Computed values

Within HSE12s, PdCaF6 in Fm-3m (remark: without LO-TO splitting) is found to have a top optical phonon of 671 cm-1.
Within DFT (LDA), Mg4RhAg in P4/mmm (at 4.5 GPa) is found to have a density of states within about 0.2 eV of the Fermi level of 0.280 states/eV per atom.
lutetium pyrosilicate in C2/m was studied in N12 (remark: doubtful: it includes the strain energy of another functional's geometry), where its energy of formation equals -3.27 eV/atom.
Within DFT-HSE06, Zn3MgO2S2 in Pmm2 is found to have a volume of 13.6 Å³/atom.
Within DFT-HSE06, ZnNaCs2F6 in Fm-3m is found to have an energy of formation of -2.37 eV/atom.
Within DFT-r2SCAN, Sn3SiO8 in Cmmm is found to have a density of 6.498 g/cm³, a mean distance to the nearest neighbour of 1.904 Å, a lattice constant a of 6.515 Å, a lattice constant b of 6.530 Å, a lattice constant c of 6.154 Å and a mean distance from the Si site to its 6 nearest neighbours of 1.824 Å.
Within DFT-r2SCAN, Rh3IrFe in Cm (remark: not the ground state) is found to have a density of 13.57 g/cm³, a mean distance to the nearest neighbour of 2.652 Å, a lattice constant a of 8.450 Å, a lattice constant b of 3.811 Å, a lattice constant c of 5.976 Å and a β of the conventional cell of 134.9 °.
PtRhIrTi in Pmmm (+1.5% uniaxial strain along [100]) was studied in DFT-HSE06, where its theoretical band gap equals 0.00 eV.
AlScN2 in P3m1 (-2.25% uniaxial strain along [11-20]) was studied in WC, where its theoretical smallest direct gap equals 3.005 eV.
Within SevenNet-l3i5 (machine-learned potential), Hf2ZrVN4 in Pmmm is found to have a volume of 11.2 Å³/atom.
SnCdNaKS4 in I-4 was studied in MS0, where its energy of formation equals -0.93 eV/atom.
TiCdLiNaO4 in I-4 (+3% biaxial strain in the (001) plane, other dimensions held) was studied in HSE06+BSE, where its binding energy of the lowest direct exciton equals 0.763 eV, its energy of the lowest bright exciton equals 4.281 eV and its refractive index at 589 nm with excitons equals 1.986.
Sn2NaCsO3 in C2 was studied in DFT-r2SCAN, where its theoretical smallest direct gap equals 2.112 eV.
Within vdW-DF2, AuPS2 in Pm is found to have a mean electron mass of 0.40 m_e.
Within DFT-PBEsol, Hf5Ni in P4/mmm is found to have a density of states within about 0.2 eV of the Fermi level of 0.993 states/eV per atom, a shear modulus (Hill average) of 53.00 GPa, a Young's modulus (Hill average) of 138.9 GPa, an elastic constant C11 of 211.6 GPa, an elastic constant C12 of 63.65 GPa and an elastic constant C13 of 98.66 GPa.
Within DFT-HSE06, TiNaRbO3 in Cmcm is found to have a theoretical band gap of 5.39 eV.
B-tantalum pentoxide was studied in DFT (LDA) (remark: doubtful: it includes the strain energy of another functional's geometry), where its energy of formation equals -3.20 eV/atom. In the lab, Ta2O5 (phase not stated) shows a formation enthalpy of -486 kcal/mol, or -3.011 eV/atom (298 K).
Within DFT-PBEsol, Nb2Pd3O8 in P-1 is found to have a shear modulus (Hill average) of 29.17 GPa, a Young's modulus (Hill average) of 76.24 GPa, a Poisson's ratio (Hill average) of 0.307, a longitudinal speed of sound in a polycrystal of 4.150 km/s and a transverse speed of sound in a polycrystal of 2.190 km/s.
ZnPd in P213 was studied in DFT-r2SCAN, where its density of states within about 0.2 eV of the Fermi level equals 0.384 states/eV per atom.
Al2Ba in Fd-3m was studied in DFT-HSE06, where its density of states within about 0.2 eV of the Fermi level equals 0.408 states/eV per atom.
Within DFT (LDA), Ir3P3I5Cl in P31m is found to have an energy of formation of -0.58 eV/atom.
Within MS0, NbSnK2O6 in Fm-3m is found to have an energy of formation of -2.11 eV/atom.
Within DFT-PBEsol, Au2AgK3Cl6 in C2/m is found to have a mean distance from Au to its 2 nearest neighbours of 2.254 Å and a mean distance from Ag to its 2 nearest neighbours of 2.299 Å.
Within DFT-r2SCAN, AlIn2P2Sb in Cm is found to have a lowest optical phonon at the zone centre (negative if imaginary) of 54.66 cm⁻¹, a mean lattice thermal conductivity at 300 K of 16.41 W/(m K) and a mean lattice thermal conductivity at 300 K with a single isotope of each element of 16.52 W/(m K).